Computed values

According to ωB97M-V/C-PCM//B3LYP-D4, the aqueous cleavage of the Ge-H bond of Ge(GeH3)3-H (a cluster model of germanium) by HF with H3O⁺ (direct reaction with 1 M pre-associated etchant without forming an adduct, 3 extra explicit solvent waters) (remark: this method missed its lab check; ωB97M-V's barriers for Ge and SiGe are far above those from measured etch rates) has a largest free energy barrier at 25 °C measured from the reactants or any preceding minimum of 143.6 kJ/mol and a log₁₀(k_TST/s⁻¹) per bond (25 °C, [preassociated etchant] = 1 M) of -12.4.
According to LC-ωPBE-D3(BJ)/SMD//B3LYP-D4, aqueous Si–N bond breaking in Si(NH₂)₃–N(SiH₃)₂ (model cluster for silicon nitride) by H₂O₂ without breaking H₂O₂'s O–O bond (with 3 extra explicit water molecules and 1 M etchant, via an associative route) (remark: this method missed its lab check; probably overstates the barrier, as another protonated group would leave first; rough, as its top isn't a saddle; ωB97M-V's Si-N barriers are far below those from measured etch rates) has a Gibbs energy of activation at 25 °C taken as the largest increase from the reactants or any preceding minimum on or off the reaction path of 84.6 kJ/mol and a log10 of the per-bond transition state theory rate in s⁻¹ at 25 °C in 1 M etchant of -2.0.
At the r2SCAN-D4/SMD//B3LYP-D4 level, Si(GeH₃)₃-H + CH3CO3H + HF in water, oxidation at the Si-H bond (cluster model of SiGe) (extra explicit H2O: 3, etchant: 1 M and preassociated, oxidation: single-step) (remark: this method missed its lab check; another saddle is lower in this method) shows a largest free energy barrier at 25 °C measured from the reactants or any preceding minimum of 87.0 kJ/mol and a log₁₀(k_TST/s⁻¹) per bond (25 °C, [preassociated etchant] = 1 M) of -2.5.
At the PBE0-D3(BJ)/SMD//B3LYP-D4 level, the aqueous cleavage of the Ge-Si bond of GeH(OH)2-SiH3 (a cluster model of SiGe) by NH2O⁻ (3 further explicit waters, etchant at 1 mol/L, associative path) (remark: this method missed its lab check; ωB97M-V's barriers for Ge and SiGe are far above those from measured etch rates) shows a largest free energy barrier at 25 °C measured from the reactants or any preceding minimum of 91.8 kJ/mol and a log10 of the per-bond transition state theory rate in s⁻¹ at 25 °C in 1 M etchant of -3.3.
According to r2SCAN-D4/SMD//B3LYP-D4, the aqueous cleavage of the Si-Sb bond of SiF3-SbH2 (a cluster model of antimony-doped silicon) by OH⁻ (3 further explicit waters, etchant at 1 mol/L, associative path) (remark: this method missed its lab check) has a largest free energy barrier at 25 °C measured from the reactants or any preceding minimum of 33.8 kJ/mol and a log10 of the per-bond transition state theory rate in s⁻¹ at 25 °C in 1 M etchant of 6.9.
According to r2SCAN-D4/SMD//B3LYP-D4, OH⁻-induced rupture of the Si–F bond of Si(OH)₃-F in aqueous media (plus 4 explicit H2O, etchant conc. 1 M, proceeding associatively on a path other than the lowest found) (remark: this method missed its lab check) has a largest free energy barrier at 25 °C measured from the reactants or any preceding minimum of 51.2 kJ/mol.
At the ωB97M-V/SMD//B3LYP-D4 level, the aqueous cleavage of the Si-N bond of Si(OPO(OH)2)(OH)2-NHSiH3 (a cluster model of nitride in phosphoric acid) by F⁻ with NH4⁺ (3 additional explicit water molecules, 1 M preassociated etchant, associative pathway) (remark: this method missed its lab check; a deeper minimum may come first, from which it would be higher; ωB97M-V's Si-N barriers are far below those from measured etch rates) shows a largest free energy barrier at 25 °C measured from the reactants or any preceding minimum of 37.1 kJ/mol and a log₁₀(k_TST/s⁻¹) per bond (25 °C, [preassociated etchant] = 1 M) of 6.3.
According to LC-ωPBE-D3(BJ)/SMD//B3LYP-D4, the aqueous cleavage of the Si-Si bond of SiF3-SiH2PH2 (a cluster model of phosphorus-doped silicon) by HF (plus 3 explicit H2O, etchant conc. 1 M, proceeding associatively on a path other than the lowest found) (remark: this method missed its lab check) has a largest free energy barrier at 25 °C measured from the reactants or any preceding minimum of 121.3 kJ/mol.
According to ωB97M-V/C-PCM//B3LYP-D4, the H₃PO₄-facilitated rupture of the Si–N linkage SiF₂-NH by H2O in a cyclic SiF₂NH(SiH₂NH)₂ cluster model of silicon nitride under aqueous conditions (with 3 extra explicit water molecules and 1 M etchant, via an associative route) (remark: this method missed its lab check; ωB97M-V's Si-N barriers are far below those from measured etch rates) has a largest free energy barrier at 25 °C measured from the reactants or any preceding minimum of 85.4 kJ/mol and a log10 of the per-bond transition state theory rate in s⁻¹ at 25 °C in 1 M etchant of -2.2.
According to r2SCAN-D4/SMD//B3LYP-D4, the cleavage of the Si–O bond by aqueous H₂F₃⁻ in the Si(OSiH₃)₂(OH)-OH cluster model of SiO₂ (with 3 extra explicit water molecules and 1 M etchant, via an associative route) (remark: this method missed its lab check) has a largest free energy barrier at 25 °C measured from the reactants or any preceding minimum of 46.0 kJ/mol and a log10 of the per-bond transition state theory rate in s⁻¹ at 25 °C in 1 M etchant of 4.7.
According to LC-ωPBE-D3(BJ)/SMD//B3LYP-D4, Ge–O bond cleavage in Ge(OH)₃-OGe(OH)₃ (a cluster model of GeO₂) by HF in aqueous solution (1 further explicit water, etchant at 1 mol/L, associative path) (remark: this method missed its lab check) has a largest free energy barrier at 25 °C measured from the reactants or any preceding minimum of 40.2 kJ/mol and a log10 of the per-bond transition state theory rate in s⁻¹ at 25 °C in 1 M etchant of 5.7.
At the PBE0-D3(BJ)/SMD//B3LYP-D4 level, the aqueous cleavage of the Ge-H bond of Ge(GeH3)(SiH3)2-H (a cluster model of SiGe) by F⁻ (3 further explicit waters, etchant at 1 mol/L, direct path with no adduct) (remark: this method missed its lab check; ωB97M-V's barriers for Ge and SiGe are far above those from measured etch rates) shows a largest free energy barrier at 25 °C measured from the reactants or any preceding minimum of 181.2 kJ/mol and a log10 of the per-bond transition state theory rate in s⁻¹ at 25 °C in 1 M etchant of -19.0.
At the r2SCAN-D4/SMD//B3LYP-D4 level, the breaking of the Zr-O bond by H₃PO₄(aq) in zirconium silicate modeled as the cluster ZrF₃-OSi(OH)₃ (1 M etchant, 3 extra explicit solvent waters, competing path to the lowest found, bond from metal to incoming group forms first) (remark: this method missed its lab check; the metal has fewer neighbors than in many solids, so may react far more easily than its film; the metal may hold too few waters; ωB97M-V's barriers on metals are below measured ones; forms with a further bridge, which can be much lower, were left out) shows a largest free energy barrier at 25 °C measured from the reactants or any preceding minimum of 32.7 kJ/mol.
According to ωB97M-V/C-PCM//B3LYP-D4, the reaction of the SiO₂ model cluster Si(OH)F₂-OSi(OH)₃ with two molecules of HF in water that breaks the Si–O bond (3 extra explicit H2O, [preassociated etchant] = 1 M, associative alternative to the lowest-energy path found) (remark: this method missed its lab check) has a largest free energy barrier at 25 °C measured from the reactants or any preceding minimum of 41.4 kJ/mol.
At the ωB97M-V/C-PCM//B3LYP-D4 level, the aqueous oxidation of the Si-H bond of SiH3-H by H2O2 with F⁻ (3 further explicit waters, etchant at 1 mol/L, its parts already together, multistep oxidation) (remark: this method missed its lab check) shows a largest free energy barrier at 25 °C measured from the reactants or any preceding minimum of 118.1 kJ/mol and a log₁₀(k_TST/s⁻¹) per bond (25 °C, [preassociated etchant] = 1 M) of -7.9.
At the LC-ωPBE-D3(BJ)/SMD//B3LYP-D4 level, the reaction of Si(OH)₃–OSi(OH)₃ (model compound for SiO₂) with H₃PO₄ and the H₃O⁺ ion that cleaves the Si–O linkage in water (3 additional explicit water molecules, 1 M preassociated etchant, associative pathway) (remark: this method missed its lab check) shows a largest free energy barrier at 25 °C measured from the reactants or any preceding minimum of 68.6 kJ/mol and a log₁₀(k_TST/s⁻¹) per bond (25 °C, [preassociated etchant] = 1 M) of 0.8.
According to LC-ωPBE-D3(BJ)/SMD//B3LYP-D4, the aqueous cleavage of the Si-O bond of Si(C(CH3)3)(CH3)2-OSiH3 (a cluster model of a silylated oxide or low-k film) by acid hydrolysis with H3O⁺ (3 extra explicit H2O, [etchant] = 1 M, direct route, no adduct) (remark: this method missed its lab check; probably too high, as the hydronium must stay beside the bond) has a largest free energy barrier at 25 °C measured from the reactants or any preceding minimum of 114.7 kJ/mol and a log10 of the per-bond transition state theory rate in s⁻¹ at 25 °C in 1 M etchant of -7.3.
According to PBE0-D3(BJ)/SMD//B3LYP-D4, the cleavage of the Si–O bond by aqueous OH⁻ in the Si(OH)F₂-OSiH₃ cluster model of SiO₂ (with 2 extra explicit water molecules and 1 M etchant, via an associative route) (remark: this method missed its lab check) has a largest free energy barrier at 25 °C measured from the reactants or any preceding minimum of 53.5 kJ/mol and a log10 of the per-bond transition state theory rate in s⁻¹ at 25 °C in 1 M etchant of 3.4.
At the LC-ωPBE-D3(BJ)/SMD//B3LYP-D4 level, the aqueous cleavage of the Ge-Ge bond of Ge(OH)2F-GeH3 (a cluster model of germanium) by F⁻ (3 further explicit waters, etchant at 1 mol/L, an alternative to the lowest path found, associative path) (remark: this method missed its lab check; ωB97M-V's barriers for Ge and SiGe are far above those from measured etch rates) shows a largest free energy barrier at 25 °C measured from the reactants or any preceding minimum of 162.9 kJ/mol.
At the PBE0-D3(BJ)/SMD//B3LYP-D4 level, Si-Si bond cleavage in SiF₃-SiH₂F (a cluster model of silicon) by HF in aqueous solution (plus 3 explicit H2O, etchant conc. 1 M, proceeding associatively on a path other than the lowest found) (remark: this method missed its lab check) shows a largest free energy barrier at 25 °C measured from the reactants or any preceding minimum of 112.3 kJ/mol.
At the LC-ωPBE-D3(BJ)/SMD//B3LYP-D4 level, the rupture of the silicon–silicon bond in a SiH₂(OH)-SiH₃ cluster representing silicon by HF together with H₃O⁺ in aqueous medium (3 additional explicit water molecules, 1 M preassociated etchant, associative pathway) (remark: this method missed its lab check) shows a largest free energy barrier at 25 °C measured from the reactants or any preceding minimum of 119.7 kJ/mol and a log₁₀(k_TST/s⁻¹) per bond (25 °C, [preassociated etchant] = 1 M) of -8.2.
At the ωB97M-V/SMD//B3LYP-D4 level, the silicon nitride wet-etch step in which H2O cleaves the Si-N bond of the model cluster Si(OH)₃-NHSiH₃ in aqueous solution (no further explicit waters, etchant at 1 mol/L, direct path with no adduct) (remark: this method missed its lab check; ωB97M-V's Si-N barriers are far below those from measured etch rates) shows a largest free energy barrier at 25 °C measured from the reactants or any preceding minimum of 123.5 kJ/mol and a log10 of the Eyring rate constant per bond (s⁻¹) in pure water at 25 °C of -8.8.
At the LC-ωPBE-D3(BJ)/SMD//B3LYP-D4 level, Si–N bond cleavage in water of the SiON model cluster Si(OSiH₃)₂(NH₂)–NHSiH₃ by HF₂⁻ accompanied by NH₄⁺ (3 additional explicit water molecules, 1 M preassociated etchant, associative pathway) (remark: this method missed its lab check; probably overstates the barrier, as another protonated group would leave first; ωB97M-V's Si-N barriers are far below those from measured etch rates) shows a largest free energy barrier at 25 °C measured from the reactants or any preceding minimum of 35.6 kJ/mol and a log₁₀(k_TST/s⁻¹) per bond (25 °C, [preassociated etchant] = 1 M) of 6.6.
At the ωB97M-V/C-PCM//B3LYP-D4 level, the aqueous-phase H₂O₂ oxidation of the SiF₃-SiH₂F cluster model of Si at its Si-Si bond (reactants plus 3 explicit H2O, etchant conc. 1 M, multistep oxidative route) (remark: this method missed its lab check) shows a largest free energy barrier at 25 °C measured from the reactants or any preceding minimum of 47.2 kJ/mol and a log10 of the per-bond transition state theory rate in s⁻¹ at 25 °C in 1 M etchant of 4.5.